{"formula": "Fe3Ir2Pt", "sg": "P4/mmm, no. 123", "xc": "r²SCAN", "volume dependence of the magnetic moment, ∂ln m/∂ln V": 0.59, "bulk modulus under hydrostatic loading [GPa]": 235}
{"formula": "La4Ag2InGa", "sg": "R-3m, no. 166", "xc": "r²SCAN", "volume dependence of the magnetic moment, ∂ln m/∂ln V": -2.34, "bulk modulus under hydrostatic loading [GPa]": 52.2}
{"formula": "Sc2Co2Si", "sg": "Immm", "xc": "r²SCAN", "volume dependence of the magnetic moment, ∂ln m/∂ln V": 2.92, "bulk modulus under hydrostatic loading [GPa]": 120}
{"formula": "Mn4FeGe", "sg": "Cmmm, no. 65", "xc": "r²SCAN", "volume dependence of the magnetic moment, ∂ln m/∂ln V": 0.77, "bulk modulus under hydrostatic loading [GPa]": 105}
{"formula": "RuIrZnGa", "sg": "F-43m", "xc": "r²SCAN", "volume dependence of the magnetic moment, ∂ln m/∂ln V": 15.3, "bulk modulus under hydrostatic loading [GPa]": 228}
{"formula": "Nb6Co16Ge7", "sg": "Fm-3m", "xc": "r²SCAN", "volume dependence of the magnetic moment, ∂ln m/∂ln V": 1.88, "bulk modulus under hydrostatic loading [GPa]": 207}
{"formula": "NiIrPt", "sg": "P4mm, no. 99", "xc": "r²SCAN", "volume dependence of the magnetic moment, ∂ln m/∂ln V": 2.34, "bulk modulus under hydrostatic loading [GPa]": 267}
{"formula": "FeV2S4", "sg": "C2/m, no. 12", "xc": "r²SCAN", "volume dependence of the magnetic moment, ∂ln m/∂ln V": 0.50, "bulk modulus under hydrostatic loading [GPa]": 79.6}
{"formula": "Y4Cu3In", "sg": "Pmm2, no. 25", "xc": "r²SCAN", "volume dependence of the magnetic moment, ∂ln m/∂ln V": -0.92, "bulk modulus under hydrostatic loading [GPa]": 67.1}
{"formula": "CrPd9Ga2", "sg": "P4/mmm, no. 123", "xc": "r²SCAN", "volume dependence of the magnetic moment, ∂ln m/∂ln V": 0.80, "bulk modulus under hydrostatic loading [GPa]": 173}
{"formula": "GdV2O4", "sg": "C2", "xc": "r2SCAN+U", "volume dependence of the magnetic moment, ∂ln m/∂ln V": 0.10, "bulk modulus under hydrostatic loading [GPa]": 166}
{"formula": "MoCr", "sg": "Pm-3m, no. 221", "xc": "r²SCAN", "volume dependence of the magnetic moment, ∂ln m/∂ln V": 8.99, "bulk modulus under hydrostatic loading [GPa]": 222}